Computed values

## SiBiTe3 [P-31m], two-dimensional crystal, layer count 1
rVV10 results
hole mass (harmonic mean over directions): 0.799 m_e

## monoclinic GaTe
LDA results
hole mass (harmonic mean over directions): 0.298 m_e
experiment: hole mass = 1.34 m_e (monoclinic)